Simulation summary

| formula | space group | case | functional | remark | result |
|---|---|---|---|---|---|
| Pd5Ge2Si3 | #123 | with the lattice vectors of Ru5Ge2Si3 | HSE12s | - | density of states within about 0.2 eV of the Fermi level 0.246 states/eV per atom |
| NiSi | #59 | +3.38% shear, axes [001] and [010] | rev-vdW-DF2 | - | density of states within about 0.2 eV of the Fermi level 0.292 states/eV per atom; mean Fermi velocity 5.742 10⁵ m/s; energy relative to the unstrained cell 4.820 meV/atom; shear stress 3.903 GPa |
| YZr2Rh3 | #123 | - | HISS+SOC | doubtful | density of states within about 0.2 eV of the Fermi level 0.495 states/eV per atom |
| VFe3 | #221 | under uniaxial strain of -0.5% in the [111] direction | DFT (r2SCAN) | doubtful | density of states within about 0.2 eV of the Fermi level 0.846 states/eV per atom; mean Fermi velocity 2.319 10⁵ m/s; spin polarisation near the Fermi level -92.87 %; largest spin moment on one atom 2.433 μB; energy relative to the unstrained cell -1.652 meV/atom; uniaxial stress, positive in tension 5.783 GPa |
| Pd2Ag2Zn | #139 | - | optB88-vdW | - | density of states within about 0.2 eV of the Fermi level 0.248 states/eV per atom |
| Co4HfTaSi4 | Cmmm | - | hybrid DFT (HSE06) | - | density of states within about 0.2 eV of the Fermi level 0.287 states/eV per atom |
| Hf2MoN3 | #71 | - | DFT (r2SCAN) | - | density of states within about 0.2 eV of the Fermi level 0.343 states/eV per atom |
| Zr3W2AlC2 | P3m1 | - | HSE03+SOC | - | density of states within about 0.2 eV of the Fermi level 0.645 states/eV per atom |
| La2PdIrMg4 | #38 | with the lattice vectors of La2PdIrIn4 | r2SCAN+SOC | - | density of states within about 0.2 eV of the Fermi level 0.641 states/eV per atom |
| TiRu7 | #42 | - | hybrid DFT (HSE06) | - | density of states within about 0.2 eV of the Fermi level 0.705 states/eV per atom |
| SrAu4P2 | #166 | - | SCAN | - | density of states within about 0.2 eV of the Fermi level 0.197 states/eV per atom |
| MgAgTe2 | #38 | - | DFT (r2SCAN) | - | density of states within about 0.2 eV of the Fermi level 0.406 states/eV per atom; mean Fermi velocity 5.207 10⁵ m/s; Drude plasma energy (mean over directions) 3.631 eV; resistivity times mean free path, ρλ (mean over directions) 23.97 10⁻¹⁶ Ω m² |
| Mg4IrAuIn2 | #187 | - | DFT (PBEsol) | - | density of states within about 0.2 eV of the Fermi level 0.362 states/eV per atom; shear modulus (Hill average) 30.72 GPa; Young's modulus (Hill average) 81.89 GPa; elastic constant C11 144.4 GPa; elastic constant C12 97.15 GPa; elastic constant C13 37.13 GPa |
| RhAl | #99 | - | HSEsol+SOC | - | density of states within about 0.2 eV of the Fermi level 0.419 states/eV per atom |
| PbGe8C | R3m | - | hybrid DFT (HSE06) | doubtful | density of states within about 0.2 eV of the Fermi level 0.070 states/eV per atom |
| HfAgGa | #187 | - | DFT (PBEsol) | - | density of states within about 0.2 eV of the Fermi level 0.552 states/eV per atom; mean Fermi velocity 4.619 10⁵ m/s |